Calculated properties

GeSbTe (Pnna, orthorhombic), 2D sheet, 1L / rVV10 / energy of cleavage 0.4 J m⁻²
Sn2Se3 (P-3m1), sheet, 2 layers / r2SCAN+D3(BJ) / energy of cleavage 0.4 J m⁻²
Hf<sub>2</sub>SnSe<sub>5</sub>Te (Cm, monoclinic), 2D sheet, 1L / rVV10 / energy of cleavage 0.4 J m⁻²
MgBrAt (C2/m, monoclinic), 2D sheet, 1L / HSE06+D3 / energy of cleavage 0.1 J m⁻²
ZrNbSe<sub>4</sub> (P2/m, monoclinic), 2D sheet, 1L / rVV10 / energy of cleavage 0.5 J m⁻²
orthorhombic palladium disulfide, 2D sheet, 2L / rev-vdW-DF2 / energy of cleavage 0.4 J m⁻²
Nb<sub>2</sub>Mo<sub>2</sub>O<sub>11</sub> (R-3m, rhombohedral), 2D sheet, 2L / MACE-MPA-0+D3(BJ) (machine-learned potential) / energy of cleavage 0.5 J m⁻²
Cu<sub>2</sub>SnBr<sub>6</sub> (R-3, rhombohedral), 2D sheet, 2L / PET-OMAD-S+D3(BJ) (machine-learned potential) / energy of cleavage 0.4 J m⁻²
mercury(II) selenide (HgSe) (Pnma, orthorhombic), 2D sheet, 2L / HSE06+D3 / energy of cleavage 0.3 J m⁻²
TiS<sub>2</sub>I<sub>2</sub> (C2/m, monoclinic), 2D sheet, 3L / HSE06+D3 / energy of cleavage 0.2 J m⁻²
Bi<sub>2</sub>STeI<sub>2</sub> (Pm, monoclinic), 2D sheet, 3L / rVV10 / energy of cleavage 0.3 J m⁻²
PbZnO2 (P4mm), sheet, 2 layers / r2SCAN+rVV10 / energy of cleavage 0.4 J m⁻²
Hf2S3Se (P-3m1), sheet, 1 layer / HSE06+D3 / energy of cleavage 0.2 J m⁻²
HfTiSe2Te2 (Cm), sheet, 1 layer / rVV10 / energy of cleavage 0.4 J m⁻²
MnSeTe (P3m1, trigonal), 2D sheet, 3L / r2SCAN+rVV10 / energy of cleavage 0.5 J m⁻²
Bi<sub>2</sub>Sb<sub>4</sub>STe<sub>8</sub> (Cm, monoclinic), 2D sheet, 1L / HSE06+D3 / energy of cleavage 0.2 J m⁻²